First-principles data

Calculations on AlKO₆Ti₂ [P4/mmm] with PET-OMat-S (machine-learned potential) yield a lowest q = 0 optical phonon frequency ν_opt (minus sign if imaginary) of -340.8 cm-1.
Calculations on ordered Hf₀.₅Zr₀.₅Se₂ [R3̄m] with DFT (PBE) yield a volume per atom of 22 A^3/atom.
Calculations on NiSb2 [Pnnm] (-0.5% biaxial strain in the (010) plane) with DFT-LDA yield an average DOS within approximately ±0.2 eV of the Fermi level of 0.407 states/eV per atom, a strain-induced change in total energy of 0.688 meV per atom and an average in-plane stress (tensile positive) of -1.082 GPa.
With PET-OMat-S (machine-learned potential), we obtain for As₄In₆PSb [P3m1] (-1.2% uniaxial strain along [0001]) a strain-induced change in total energy of 1.119 meV per atom and a uniaxial stress σ (positive in tension) of -0.967 GPa.
Calculations on TiMo2ReTe8 [P-6m2] with rev-vdW-DF2 yield an average DOS within approximately ±0.4 eV of the Fermi level of 0.424 states/eV per atom.
With B3LYP, we obtain for CdCl2-type Cl₂Co a net magnetic moment μ of 1.0 μB/atom.
With DFT-LDA, we obtain for AlCo₆W [P4/mmm] a volume per atom of 11 A^3/atom.
With PBE+D3(BJ), we obtain for ordered MoSSe₀.₅Te₀.₅ [P3m1] a volume per atom of 19 A^3/atom.